Janus SnSSe, nanosheet, 1 ML
functional: PBE+D3(BJ)
formation energy: -0.35 eV/atom

LiNbO3-type lithium metatantalate
functional: revPBE
remark: doubtful: it includes the strain energy of another functional's geometry
formation energy: -2.65 eV/atom
experiment: formation enthalpy -1419.2 kJ/mol, or -2.9418 eV/atom (hexagonal, 298 K)

Ni2BiAsP2 (space group No. 4)
functional: PET-OMat-S (machine-learned potential)
formation energy: -0.16 eV/atom

BaPb3Ti4O12 (space group I4mm)
functional: MACE-MPA-0 (machine-learned potential)
formation energy: -2.67 eV/atom

SnP (tin monophosphide) (space group No. 107)
functional: DFT (PBEsol)
formation energy: -0.07 eV/atom

Ta2Ga3 (space group P4/m)
functional: PET-OMat-S (machine-learned potential)
formation energy: -0.14 eV/atom

Cs6Cl5Br (space group No. 65)
functional: DFT (PBE)
remark: doubtful: it includes the strain energy of another functional's geometry
formation energy: -1.91 eV/atom

In2GaSb3 (space group Imm2)
functional: MACE-MPA-0 (machine-learned potential)
formation energy: -0.13 eV/atom

MoSTe (space group No. 160)
functional: r2SCAN+D3(BJ)
formation energy: -0.63 eV/atom

Sr-åkermanite (Sr2MgSi2O7) (space group P-421m)
functional: SevenNet-l3i5 (machine-learned potential)
formation energy: -2.99 eV/atom
experiment: formation enthalpy -921.74 kcal/mol (298 K)

Pt4Tl2Bi3I3 (space group Cm)
functional: PBE+D3(BJ)
formation energy: -0.28 eV/atom

TiMo (space group No. 65)
functional: DFT (PBEsol)
formation energy: -0.09 eV/atom

Na12Au2CuAgO8 (space group No. 38)
functional: WC
remark: doubtful: it includes the strain energy of another functional's geometry
formation energy: -1.12 eV/atom

chalcopyrite-type zinc silicon diphosphide
functional: DFT (PBE)
formation energy: -0.33 eV/atom
experiment: formation enthalpy -123.9 kJ/mol

α-ThSi2-type LaSi2 (space group I41/amd)
functional: DFT (PBE)
formation energy: -0.67 eV/atom
experiment: formation enthalpy -44.4 kcal/mol (298 K)

Sr2ZrNbO6 (space group No. 83)
functional: revTPSS
remark: doubtful: it includes the strain energy of another functional's geometry
formation energy: -3.01 eV/atom

CdSnO3 (cadmium metastannate) (space group No. 12)
functional: PBE+D3
remark: doubtful: it includes the strain energy of another functional's geometry
formation energy: -1.42 eV/atom

RuNiGeSi (space group No. 31)
functional: SevenNet-l3i5 (machine-learned potential)
formation energy: -0.47 eV/atom

Hf2ZrC3 (space group P-3m1)
functional: optB88-vdW
remark: doubtful: it includes the strain energy of another functional's geometry
formation energy: -1.13 eV/atom

In6P4SbAs (space group No. 5)
functional: PBE+D3(BJ)
formation energy: -0.15 eV/atom

TiRu3O8 (space group No. 71)
functional: DFT (PBEsol)
formation energy: -1.63 eV/atom

HfZrN2 (space group No. 187)
functional: SevenNet-l3i5 (machine-learned potential)
formation energy: -1.72 eV/atom

LuSbO3 (space group No. 148)
functional: PBE+D3(BJ)
remark: doubtful: it includes the strain energy of another functional's geometry
formation energy: -2.36 eV/atom

Hf2ZrS3Se3 (space group Cm)
functional: r2SCAN meta-GGA
remark: doubtful: it includes the strain energy of another functional's geometry
formation energy: -1.68 eV/atom